## Rb2AgRhH6 (rubidium silver rhodium hydride) in P-3m1, biaxial ε∥ = -4.5%, (0001) plane
LDA results
calculated smallest direct gap: 2.116 eV

## Al2PSb in P3m1
PBE0 results
calculated smallest direct gap: 1.556 eV

## In3GaP3As in Amm2, +3% biaxial strain in the (001) plane, other dimensions held
HSE06 results
calculated smallest direct gap: 0.795 eV
energy relative to the unstrained structure: 20.38 meV/atom
mean in-plane stress σ∥ (positive = tensile): 4.083 GPa

## LiSrAs in P63/mmc
QSGW results
calculated smallest direct gap: 2.449 eV